Computed values

| formula | symmetry | case | theory | remark | result |
|---|---|---|---|---|---|
| TlCaTeI | R3m | - | r2SCAN+rVV10 | - | hole effective mass in the ab plane 0.76 m₀; hole mass parallel to the c-axis 0.33 m₀ |
| Pd$_{2}$P$_{2}$O$_{7}$ | C2/c | - | GW (G0W0@r2SCAN) | - | calculated band-gap energy 2.96 eV |
| Yb4Ni6Al23 | C2/m | - | DFT (r2SCAN) | - | plasma energy 3.02 eV; RMS Fermi velocity 4.40 ×10⁵ m/s; product of electrical resistivity ρ and carrier mean free path λ 25.3 ×10⁻¹⁶ Ω m²; lowest free-carrier plasma energy 1.75 eV; Drude plasma energy (maximum over directions) 4.27 eV; product of bulk resistivity and mean free path (ρ$_{0λ}$) along the optimal axis 13.5 ×10⁻¹⁶ Ω m² |
| AuSn5Te4 | I4/mmm | - | r2SCAN+rVV10 | - | bare conduction-electron plasma energy E$_{p}$ 4.22 eV; lowest principal unscreened plasma frequency 4.13 eV; lowest plasmon frequency 14.75 eV; plasmonic quality factor −ε$_{1}$/ε$_{2}$ at 633 nm 0.59; solar energy absorption of an opaque layer 31 %; fraction of daylight transmitted by a 10-nm-thick film 15 % |
| AgCrF4 | P21/c | - | r2SCAN+U | - | E_above_hull 13 meV/atom; theoretical density 5.08 g/cm³ |
| ZrAlSb$_{2}$ | Amm2 | Mössbauer hyperfine parameters of 121Sb | DFT (r2SCAN) | - | mean IS (vs. InSb) 0.29 mm/s |
| Zn$_{3}$In$_{2}$Se$_{6}$ | R3 | - | r2SCAN+rVV10 shifted to the HSE06 gap | - | index of refraction at 589 nm for light polarized perpendicular to the c-axis 2.87; refractive index for 589 nm light polarised parallel to the c-axis 2.81 |
| Ca2SnS4 | Cmmm | - | r2SCAN+rVV10 | - | formation energy per atom -1.61 eV atom⁻¹ |
| Pr2CoPtO6 | P21/c | - | r2SCAN+U | - | K$_{0}$ 176 GPa |
| KYCdCl6 | P-31c | - | r2SCAN+rVV10 | - | electric field gradient (EFG) V$_{zz}$ at cadmium nuclei 0.107 ×10²¹ V/m²; EFG asymmetry (Cd) 0.00; electric field gradient (EFG) V$_{zz}$ at chlorine nuclei -5.38 ×10²¹ V/m²; EFG asymmetry (Cl) 0.73; magnitude of C$_{Q}$(Cl) 10.6 MHz; position of the highest-frequency peak in the chlorine NQR spectrum 5.77 MHz |
| Np$_{2}$O$_{2}$Cl$_{4}$F | C2/m | - | r2SCAN+U | - | depth of the other spin channel's band edge below the valence band maximum 0.25 eV; fully spin-polarised energy range at the bottom of the conduction band 0.90 eV |
| V3Ni2Pd2As4 | Pm | - | DFT (r2SCAN) | - | V 3d partial density of states at the Fermi level per eV per V atom 0.97; Ni 3d partial density of states at the Fermi level per eV per Ni atom 0.51; Pd 4d partial density of states at the Fermi level per eV per Pd atom 0.20; As 4s partial density of states at the Fermi level per eV per As atom 0.014; As 4p partial density of states at the Fermi level per eV per As atom 0.20 |
| CaTi2N3 | Immm | - | DFT (r2SCAN) | - | spectral width of the indefinite-permittivity range 0.00 eV; mean imaginary part of the interband dielectric function from 800 to 2500 nm 9.2 |
| La$_{2}$Pt$_{3}$InGa$_{4}$ | P$\bar{4}$m2 | - | DFT (r2SCAN) | metallic, and in good metals electrons carry most of the heat | bulk/shear modulus ratio 3.49; v$_{l}$ 3.91 km/s; shear wave velocity 1.78 km/s; average sound velocity 2.01 km/s; Debye temperature θ$_{D}$ 219 K; κ$_{min}$ 0.56 W/(m·K) |
| Pb$_{3}$GeO$_{5}$ | P2$_{1}$ | - | DFT (r2SCAN) | - | electric field gradient (EFG) V$_{zz}$ at germanium nuclei -3.24 ×10²¹ V/m²; EFG asymmetry (Ge) 0.95; magnitude of C$_{Q}$(Ge) 15.4 MHz; position of the highest-frequency peak in the germanium NQR spectrum 2.36 MHz |
| Na$_{2}$ThGeSe$_{4}$ | P2/m | - | r2SCAN+rVV10 | - | E_above_hull 56 meV/atom; cohesive energy E$_{c}$ 4.27 eV atom⁻¹; theoretical density 5.38 g/cm³; formation energy per atom including spin-orbit coupling -1.330 eV atom⁻¹ |
| Ba$_{6}$Bi$_{3}$As | P2$_{1}$/c | - | r2SCAN+rVV10 | - | hole effective mass at 3° from [10$\bar{1}$] 2.9 m₀; m$_{h}$* along b 2.9 m₀; hole effective mass at 23 degrees from the direction perpendicular to the bc plane 4.1 m₀ |
| PtInGa$_{2}$ | Cmcm | - | DFT (r2SCAN) | metallic, and in good metals electrons carry most of the heat | bulk/shear modulus ratio 2.56; v$_{l}$ 4.01 km/s; shear wave velocity 2.03 km/s; average sound velocity 2.28 km/s; Debye temperature θ$_{D}$ 259 K; κ$_{min}$ 0.65 W/(m·K) |
| Bi6AmO12 | R-3 | - | DFT (r2SCAN) | - | formation energy per atom -1.48 eV atom⁻¹ |
| La$_{2}$Zn$_{2}$N$_{3}$ | C2/m | - | DFT (r2SCAN) | - | mean atomic volume 15.2 A^3/atom |
| Zr$_{6}$NiZn$_{5}$ | Immm | - | DFT (r2SCAN) | - | average Zr Bader charge 1.15 e; average Ni Bader charge -1.41 e; average Zn Bader charge -1.10 e |
| KCuThSe$_{2}$S | Cmcm | - | r2SCAN+rVV10 | - | hole eff. mass (a direction) 1.2 m₀; hole mass parallel to the c-axis 3.4 m₀; m$_{h}$* along b 6.1 m₀ |
| Pd2AgS | P21/c | - | DFT (r2SCAN) | - | minimum Pd–S interatomic distance 2.30 angstrom; minimum Pd–Ag interatomic distance 2.80 angstrom |
| CdInBr$_{2}$F | P2$_{1}$/m | - | r2SCAN+rVV10 | - | calculated minimum direct band gap 2.95 eV |
| Mg3ZrNi8 | R3m | - | DFT (r2SCAN) | - | formation energy per atom -0.27 eV atom⁻¹ |
| MnPt$_{5}$Ga | P4/mmm | - | DFT (r2SCAN) | - | magnitude of C$_{Q}$(Ga) 4.44 MHz; position of the highest-frequency peak in the gallium NQR spectrum 2.22 MHz |
| Sr$_{2}$Au$_{3}$ | Cmcm | - | DFT (r2SCAN) | - | closest Au–Au contact distance 2.72 angstrom; minimum Sr–Au interatomic distance 3.17 angstrom |
| Na$_{3}$Sc$_{2}$SbSe$_{6}$ | C2/m | - | DFT (r2SCAN) | - | E_above_hull 12 meV/atom; cohesive energy E$_{c}$ 3.89 eV atom⁻¹; theoretical density 4.36 g/cm³; formation energy per atom including spin-orbit coupling -1.465 eV atom⁻¹ |
| Mo2Si | I4/mcm | - | DFT (r2SCAN) | - | σ$_{abs}$/V for a small spherical nanoparticle in water at λ = 400–700 nm 12 μm²/μm³; σ$_{abs}$/V for a small spherical nanoparticle in water at λ = 700–1350 nm 4.5 μm²/μm³ |
| BaCaAg2As2 | P-3m1 | - | r2SCAN+rVV10 | - | minimum Ag–As interatomic distance 2.62 angstrom; minimum Ca–Ag interatomic distance 3.14 angstrom; minimum Ba–As interatomic distance 3.43 angstrom |
| MgSn(SO$_{4}$)$_{2}$ | C2/m | - | r2SCAN+SOC | - | hole-band spin splitting 0.00 meV; α (VB spin splitting) 0.00 eV Å; conduction-band spin splitting 0.00 meV; CB spin-splitting coefficient α 0.00 eV Å |
| BBr$_{3}$ | P6$_{3}$/m | - | r2SCAN+rVV10 | - | magnitude of C$_{Q}$(Br) 346 MHz; position of the highest-frequency peak in the bromine NQR spectrum 180 MHz |